Calculated properties

InGaZnO4 in P2/m, vanadium atom occupying a gallium lattice site, Ga and Zn ordered in rows, charge 0, spin 1, about Cs symmetry, nucleus: Zn with 4 O at 1.98 to 2.00 Å, 3.18 Å from the atom with the most spin, mean of 2 alike
functional: PBEsol on HSE06 geometries
remark: the isotropic part lacks core polarization
isotropic hyperfine coupling constant of ⁶⁷Zn: 7.49 MHz
⁶⁷Zn anisotropic hyperfine constant b (A∥ = a + 2b): 0.14 MHz

rutile GeO2 (P42/mnm) containing 7.5×10²⁰ cm⁻³ substitutional Hf on Ge sites (2.08% site fraction), periodic array of neutral dopants, at the undoped r2SCAN lattice, no spin-orbit coupling
functional: LAK on r2SCAN geometries
remark: not checked against measurements
first moment of the second-lowest Hf d-derived conduction-band level, measured from the VBM: 5.89 eV
second-lowest Hf d resonant band minimum in the conduction band relative to the VBM: 5.82 eV
top of the second-lowest Hf d-derived conduction-band level, measured from the valence band maximum: 6.13 eV
second-lowest CB Hf d level occupation: 0.0 %
Hf character of the second-lowest Hf d resonance in the conduction band: 35 %

AlH2(Me-amd) adsorbed on the Co(0001) surface, Me-amd: N,N'-dimethylacetamidinate
functional: detailed balance with unit sticking on rev-vdW-DF2
remark: this method missed its lab check on binding energies
log10 of the thermal desorption rate constant k_des in s⁻¹ at 200 °C: -4.6
log10 of the thermal desorption rate constant k_des in s⁻¹ at 300 °C: -0.4
log10 of the thermal desorption rate constant k_des in s⁻¹ at 400 °C: 2.5

Si0.5Ge0.5(100) with every Si–Ge dimer saturated by OH (on Si) and H (on Ge), adjacent dimers in a row oppositely oriented, O atom (bonded to Ru, and to Si of the surface; one of 2 alike) of intact adsorbed RuO4, coverage 0.82 per nm²
functional: HSE06 ΔSCF on r2SCAN+rVV10 geometries
remark: not checked against measurements; one random arrangement of the alloy; at best metastable, as a reacted form is lower; a bond of the surface opens; less sure, as electrons probably drifted into a level that the hole pulls down
O 1s binding energy minus that of O bonded to Ru in gaseous RuO4: -4.39 eV

amorphous In-Ga oxide (In:Ga = 1:2), Ga atom (bonded to 5 O at 1.84 to 2.19 Å), defect-free, quenched sample 7
functional: LAK on r2SCAN geometries
remark: such values missed their lab check; a learned potential made the glass
C_Q(⁷¹Ga): 36.3 MHz

a single Pt adatom on monolayer h-BN under 1.5% of biaxial tension
functional: r2SCAN+rVV10
remark: this method missed its lab check on barriers
lowest-barrier direction's hop activation energy: 0.686 eV

α-Al2O3 in R-3c, complex formed by a calcium atom occupying an aluminum lattice site and a fluorine atom occupying an oxygen lattice site, charge +2, spin 1, about C1 symmetry, nucleus: F with 2 Al at 1.84 to 2.01 Å and 1 Ca at 2.10 Å, part of the defect, 5.7 Å from the atom with the most spin
functional: r2SCAN on HSE06 geometries
remark: in a test radical the isotropic part was over 25% off the all-electron value
isotropic part of the fluorine-19 hyperfine coupling: -0.84 MHz
anisotropic hf coupling A_aniso of ¹⁹F (A∥ = A_iso + 2A_aniso): 0.55 MHz

H2 on Me-amd-precovered Ru(10-15) (2.4 Me-amd/nm²), 1.69 nm² cell, Me-amd: N,N'-dimethylacetamidinate
functional: r2SCAN+rVV10//rev-vdW-DF2
remark: the same calculation in rev-vdW-DF2 missed its lab check on clean surfaces; an adsorbed state may be short-lived; it may split as it lands; the clean surface's cell may differ in width
change in E_ads with respect to the pristine surface (positive = less strongly bound): 0.17 eV

C in Fd-3m, interstitial Mg, charge -2, no free-carrier scattering
functional: HSE06 (partly with r2SCAN force constants) + T-matrix and Boltzmann transport
remark: the same calculation in r2SCAN missed its lab check on dopants that give free carriers; rough, as it's largely extrapolated to long waves; from a small supercell, whose images affect the defect strongly
lattice thermal conductivity at 300 K for a defect concentration of 1 × 10²¹ cm⁻³: 174 W/mK

As2Se3 (amorphous), one HF molecule, at one cell's lowest site, centred 3.04 Å from the nearest atom of the undisturbed glass, closest contact H to Se 2.23 Å
functional: r2SCAN on r2SCAN+rVV10 geometries
remark: not checked against measurements; a learned potential made the glass
solution energy (relative to the free gas, negative if bound): -0.41 eV

amorphous SiO2 with 4.1 F per nm², etch step (*O)SiF3 + HF(g) + H2O(g) → *OH + H2O(g) + SiF4(g) (HF breaking the last Si-O back bond, with H2O as the proton's relay; once the site has reacted with 2 HF), at the Si that starts bonded to F at 1.56, F at 1.57, F at 1.57 and O at 1.60 Å, whose 1.60 Å bond breaks, 1.45 nm² cell
functional: r2SCAN+rVV10
remark: one patch of a glass that a learned potential made; one site of one small amorphous model; the saddle covers only part of the step; the saddle may be that of another motion; the surface is metastable, as it has a lower form; so low a frequency is only rough
lower bound on the magnitude of the TS imaginary frequency: 46 cm⁻¹

gas-phase dissociative ionization e⁻ + Sc(tBu)Cl2 → Sc(tBu)Cl⁺ + Cl + 2 e⁻
functional: r2SCAN-D4//ωB97X-D3(BJ)
remark: not checked against measurements
thermochemical onset at 0 K: 11.08 eV

HfSi2 in Cmcm, freestanding 3.16 nm (010) film, 21 atomic layers, both faces Si-terminated and cut 2.10 Å above the next Hf layer
functional: PBEsol + non-self-consistent spin-orbit coupling on rescaled r2SCAN geometries
density of states at the Fermi level: 0.276 states/(eV atom)

surface reaction CH2CH2N(CH2)CH2_ads → CH2CH2NCH2_ads + CH2_ads on Ni2Al3(10-11), Al termination
functional: rev-vdW-DF2
remark: this method missed its lab check
E_a from the adsorbed reactant: 1.54 eV

c-Si, complex formed by bismuth at a substitutional site and interstitial silicon, charge 0, spin 1/2, about Cs symmetry, nucleus: Si with 4 Si at 2.32 to 2.37 Å, 5.11 Å from the atom with the most spin, mean of 2 alike
functional: HSE
remark: the isotropic part lacks core polarization
²⁹Si HFC A_xx (principal value of smallest magnitude): -40.1 MHz
²⁹Si hyperfine parameter A_2 (principal values ordered by magnitude): -40.3 MHz
largest-magnitude principal value of the ²⁹Si hyperfine tensor: -49.3 MHz

surface reaction Ti(CH3)2* → Ti(CH3)* + CH3* on C54 TiSi2(131) (Si/Ti termination, a < b < c setting)
functional: harmonic transition-state theory on optB88-vdW//rev-vdW-DF2
remark: the same calculation in rev-vdW-DF2 missed its lab check on barriers; the surface itself rearranges; no saddle was found on the path
lg(k_fwd/s⁻¹) at 200 °C: 2.5
lg(k_fwd/s⁻¹) at 300 °C: 4.7
lg(k_fwd/s⁻¹) at 400 °C: 6.0
log10 of the backward rate constant in site⁻¹ s⁻¹ at 300 °C and unit coverages: 13.0